amorphous ternary oxide containing gallium and zinc in a mole ratio of 1 to 5, Zn atom (bonded to 4 O; 2.87 Å from the defect) at an O vacancy holding two H (charge 0; as two H on metals; the missing O was bonded to 4 Zn; nearest metals Zn at 1.6 Å, Zn at 2.1 Å, Zn at 2.1 Å, Zn at 2.7 Å and Zn at 3.5 Å) by r2SCAN (remark: such values missed their lab check; a learned potential made the glass; includes a lasting rearrangement of the glass) → ⁶⁷Zn NQCC (C_Q) 17.2 MHz, electric-field-gradient (EFG) asymmetry η 0.45
isolated W adatom on Rh(111) under 3% biaxial compressive strain by RPBE (remark: the same calculation in r2SCAN+rVV10 missed its lab check on metal adatoms) → adsorption energy relative to the free atom (negative = bound) -5.643 eV
wurtzite AlN, beryllium–carbon defect pair (Be_Al–C_N), defect charge -1, electron spin 1/2, point symmetry close to C_3v by DD-PBE0 on HSE06 geometries → combined contribution of all aluminum atoms to the net spin magnetisation 0.07 electrons, combined contribution of all beryllium atoms to the net spin magnetisation 0.09 electrons, combined contribution of all carbon atoms to the net spin magnetisation 0.65 electrons, combined contribution of all nitrogen atoms to the net spin magnetisation 0.19 electrons
polar orthorhombic (Pca21) Hf0.75Zr0.25O2 with Ge on 6.25% of the cation sites, stress-free, one quasi-random Hf23Zr7Ge2O64 cell by r²SCAN+rVV10 (remark: not checked against measurements; uncertain, as one strain is very soft) → polycrystalline bulk modulus in the Hill approximation 196 GPa, G_VRH 101 GPa
monoclinic HfO2 in P21/c, C on O's site next to Si on Hf's site, on the O site with 4 Hf neighbours at a mean 2.20 Å, net spin 1 μB at charge -1 and 0 μB at charge -2 by DD-r²SCAN (remark: one charge is never the lowest (negative U); the host also self-traps holes; from an extrapolated curve; such barriers missed their lab check, and real ones can be far lower) → hole capture barrier E_b (classical, CCD, initial charge state q = -2) 2.01 eV
a-In–Ga–Zn–O with cation ratio In:Ga:Zn = 1:3:6, Ga atom (bonded to 4 O; 3.86 Å from the defect) at an O vacancy holding one H (charge +1; as H on metal; the missing O was bonded to 4 Zn; nearest metals Zn at 2.0 Å, Zn at 2.0 Å, Zn at 2.9 Å, Zn at 2.9 Å and Zn at 3.3 Å) by r2SCAN (remark: not checked against measurements; a learned potential made the glass; without the cell's charged background, about 0.2 eV higher per unit of positive charge; with the core hole its sign may differ) → initial-state Ga 1s core-level binding energy shift relative to the Ga average in the defect-free film -0.08 eV, ΔE_B(Ga 1s, initial state) with respect to the same site in the defect-free cell 0.05 eV
gaseous RhH(SH)Cl3 by ωB97X-D3(BJ) (remark: a species has a lower, rearranged form) → total dipole moment 3.61 D
HfSiO4 in I41/amd, Co on Hf's site, charge -2, spin 3/2, about Cs symmetry, nucleus: O with 1 Si at 1.60 Å and 1 Hf at 2.04 Å, 2.39 Å from the atom with the most spin by HSE06 → oxygen-17 hyperfine interaction tensor eigenvalue closest to zero -4.74 MHz, principal component of A(¹⁷O) with the second-largest magnitude -4.90 MHz, principal component of A(¹⁷O) with the largest absolute value -10.5 MHz, core contribution to the ¹⁷O Fermi contact term 0.94 MHz
gas-phase ion-pair formation e⁻ + TeCl(OtBu) → TeCl⁻ + OtBu⁺ (rearranged) + e⁻ by r²SCAN-D4//ωB97X-D3(BJ) (remark: not checked against measurements) → 0 K thermochemical threshold energy 5.87 eV
freestanding (110)-oriented tetragonal Hf0.5Zr0.5O2 (P42/nmc) thin film with a thickness of 6 cation layers, hkl relative to a 3.6 Å × 3.6 Å × 5.2 Å cell, alternating Hf and Zr cation planes, each surface covered with 1 NH3 per 26 Å² cell by PBEsol on r²SCAN+rVV10 geometries (remark: not checked against measurements; the bare film is only metastable; it may have no barrier to the lower form; only metastable) → [E(slab + n NH3) − E(bare slab) − n E(NH3)]/n -1.228 eV
H interstitial in amorphous In-Ga-Zn-O (In:Ga:Zn = 2:1:1), independent structural model 5 with 171 atoms by HISS + transition-state theory with r²SCAN prefactors (remark: a learned potential made the glass; the activation energy is too high, to judge by measurements) → log10 D_0 (cm²/s), q = +1, 100–400 °C -1.3
zinc-blende InP in F-43m, no. 216, platinum substitutional on indium (Pt_In), spin magnetic moments of 3 and 2 μB in charge states 0 and -1, respectively by HSE06 (remark: the spin is unsure) → (0/-1) level relative to the valence band maximum 0.81 eV, (0/-1) level's depth below the conduction band minimum 0.53 eV